crystal & symmetry & functional & remark & energy relative to the composition-weighted average of In$_{3}$Al$_{2}$As$_{5}$ and Ga$_{3}$Al$_{2}$As$_{5}$ in their C2/m forms [meV/atom] \\
\hline
Al2 As5 Ga2 In1 & Cm & r²SCAN & doubtful: the cell and its end members may not have kept one structure & 7.326 \\